First-principles data

HSE06 on r2SCAN geometries run on non-crystalline In-Ga oxide of metal composition In:Ga = 1:2, O atom (bonded to 2 In and 1 Ga; 3.34 Å from the defect) at an O vacancy (charge +2; the missing O was bonded to 3 Ga; nearest metals Ga at 2.1 Å, Ga at 2.4 Å, Ga at 2.5 Å, In at 3.2 Å and Ga at 3.3 Å) (remark: such values missed their lab check; a learned potential made the glass) finished: quadrupole coupling C_Q of ¹⁷O = 5.38 MHz
LAK on r2SCAN geometries run on non-crystalline Ga-Zn oxide of metal composition Ga:Zn = 5:1, O atom (bonded to 3 Ga; 3.68 Å from the defect) at interstitial H (charge +1; as a hydroxyl; nearest metals Ga at 2.4 Å, Ga at 2.4 Å, Ga at 2.8 Å, Zn at 2.9 Å and Ga at 3.0 Å) (remark: such values missed their lab check; a learned potential made the glass) finished: quadrupole coupling C_Q of ¹⁷O = 5.34 MHz
r²SCAN run on amorphous In-Ga-Zn-O (In:Ga:Zn = 1:1:2), O atom (bonded to 3 In and 1 Zn; 3.99 Å from the defect) at an O vacancy holding two H (charge +2; as one H on metal and a hydroxyl; the missing O was bonded to 1 In, 1 Ga and 2 Zn; nearest metals Zn at 2.0 Å, Zn at 2.0 Å, In at 2.2 Å, Ga at 2.4 Å and Zn at 3.4 Å) (remark: such values missed their lab check; a learned potential made the glass) finished: quadrupole coupling C_Q of ¹⁷O = -2.63 MHz, field-gradient asymmetry η = 0.64
r²SCAN run on amorphous In-Ga-Zn-O (In:Ga:Zn = 1:4:1), O atom (bonded to 1 In and 2 Ga; 3.25 Å from the defect) at an O vacancy (charge +2; the missing O was bonded to 2 In and 1 Ga; nearest metals In at 2.3 Å, Ga at 2.7 Å, In at 2.8 Å, Ga at 3.1 Å and Ga at 3.3 Å) (remark: such values missed their lab check; a learned potential made the glass) finished: quadrupole coupling C_Q of ¹⁷O = 5.20 MHz, field-gradient asymmetry η = 0.36
LAK on r2SCAN geometries run on amorphous In-Ga-Zn-O (In:Ga:Zn = 2:3:1), O atom (bonded to 2 In and 1 Ga; 2.55 Å from the defect) at an O vacancy holding one H (charge +1; as H on metal; the missing O was bonded to 1 In, 2 Ga and 1 Zn; nearest metals Ga at 2.0 Å, Zn at 2.1 Å, In at 2.3 Å, Ga at 2.4 Å and Ga at 3.4 Å) (remark: such values missed their lab check; a learned potential made the glass; includes a lasting rearrangement of the glass) finished: quadrupole coupling C_Q of ¹⁷O = 4.26 MHz
r²SCAN run on non-crystalline In-Ga oxide of metal composition In:Ga = 1:1, O atom (bonded to 2 In and 1 Ga at 1.84 to 2.17 Å), defect-free, quenched sample 5 (remark: such values missed their lab check; a learned potential made the glass) finished: quadrupole coupling C_Q of ¹⁷O = 6.20 MHz, field-gradient asymmetry η = 0.14
r²SCAN run on amorphous In-Zn oxide (In:Zn = 1:2), O atom (bonded to 1 In and 3 Zn at 1.95 to 2.28 Å), defect-free, quenched sample 3 (remark: such values missed their lab check; a learned potential made the glass) finished: quadrupole coupling C_Q of ¹⁷O = 3.51 MHz, field-gradient asymmetry η = 0.51
HSE06 on r2SCAN geometries run on non-crystalline In-Ga oxide of metal composition In:Ga = 1:5, O atom (bonded to 3 Ga; 3.61 Å from the defect) at an O vacancy (charge 0; the missing O was bonded to 1 In and 2 Ga; nearest metals In at 1.8 Å, Ga at 1.8 Å, Ga at 3.0 Å, Ga at 3.1 Å and Ga at 3.5 Å) (remark: such values missed their lab check; a learned potential made the glass) finished: quadrupole coupling C_Q of ¹⁷O = 5.67 MHz
HSE06 on r2SCAN geometries run on non-crystalline Ga-Zn oxide of metal composition Ga:Zn = 2:1, O atom (bonded to 1 Ga and 2 Zn at 1.81 to 1.94 Å), defect-free, quenched sample 6 (remark: such values missed their lab check; a learned potential made the glass) finished: quadrupole coupling C_Q of ¹⁷O = 4.31 MHz
r²SCAN run on amorphous In-Ga-Zn-O (In:Ga:Zn = 1:3:6), O atom (bonded to 1 Ga and 2 Zn at 1.82 to 2.03 Å), defect-free, quenched sample 8 (remark: such values missed their lab check; a learned potential made the glass) finished: quadrupole coupling C_Q of ¹⁷O = -4.53 MHz, field-gradient asymmetry η = 0.74
r²SCAN run on non-crystalline Ga-Zn oxide of metal composition Ga:Zn = 1:5, O atom (bonded to 1 Ga and 3 Zn; 2.99 Å from the defect) at interstitial H (charge -1; as a hydroxyl; nearest metals Zn at 2.4 Å, Zn at 2.6 Å, Zn at 2.7 Å, Zn at 2.7 Å and Zn at 2.7 Å) (remark: such values missed their lab check; a learned potential made the glass; metals trap two of the electrons, and in HSE06 such forms are almost never as stable as charge +1; includes a lasting rearrangement of the glass) finished: quadrupole coupling C_Q of ¹⁷O = -3.49 MHz, field-gradient asymmetry η = 0.49
r²SCAN run on non-crystalline In-Zn oxide of metal composition In:Zn = 1:5, O atom (bonded to 1 In and 2 Zn at 1.89 to 2.07 Å), defect-free, quenched sample 4 (remark: such values missed their lab check; a learned potential made the glass; the sign means little, as η is near 1) finished: quadrupole coupling C_Q of ¹⁷O = 3.30 MHz, field-gradient asymmetry η = 0.90
HSE06 on r2SCAN geometries run on amorphous In-Ga oxide (In:Ga = 3:1), O atom (bonded to 1 In and 2 Ga at 1.83 to 2.16 Å), defect-free, quenched sample 7 (remark: such values missed their lab check; a learned potential made the glass) finished: quadrupole coupling C_Q of ¹⁷O = -4.25 MHz
HSE06 on r2SCAN geometries run on non-crystalline Ga-Zn oxide of metal composition Ga:Zn = 1:1, O atom (bonded to 3 Ga and 1 Zn; 3.84 Å from the defect) at an O vacancy (charge +2; the missing O was bonded to 2 Ga and 1 Zn; nearest metals Zn at 1.8 Å, Ga at 2.0 Å, Ga at 2.4 Å, Ga at 3.0 Å and Zn at 3.2 Å) (remark: such values missed their lab check; a learned potential made the glass; the sign means little, as η is near 1) finished: quadrupole coupling C_Q of ¹⁷O = 2.51 MHz
r²SCAN run on amorphous In-Ga-Zn oxide (In:Ga:Zn = 10:1:1), O atom (bonded to 2 In and 1 Ga; to 3 In and 1 Ga without the defect; 3.09 Å from the defect) at interstitial H (charge -1; as a hydroxyl; nearest metals Ga at 2.7 Å, Zn at 2.7 Å, In at 2.8 Å, In at 3.0 Å and In at 3.2 Å) (remark: such values missed their lab check; a learned potential made the glass; it may ionize in a larger cell; metals trap two of the electrons, and in HSE06 such forms are almost never as stable as charge +1; includes a lasting rearrangement of the glass) finished: quadrupole coupling C_Q of ¹⁷O = 5.44 MHz, field-gradient asymmetry η = 0.43
LAK on r2SCAN geometries run on amorphous form of Ga₂O₃, O atom (bonded to 3 Ga; 2.42 Å from the defect) at an O vacancy (charge +2; the missing O was bonded to 4 Ga; nearest metals Ga at 2.0 Å, Ga at 2.1 Å, Ga at 2.5 Å, Ga at 2.7 Å and Ga at 3.1 Å) (remark: such values missed their lab check; a learned potential made the glass) finished: quadrupole coupling C_Q of ¹⁷O = 5.75 MHz